{"compound": "alpha-ZrSi", "space_group": "Pnma", "method": "PBE", "maximum distance from Si to its first-shell neighbors [Å]": 2.931}
{"compound": "MgZn2O3", "space_group": "C2/m, monoclinic", "system": "(001) biaxial strain, ε = +1.5%", "method": "MACE-MPA-0 (machine-learned potential)", "mean atomic volume [A^3/atom]": 10.2}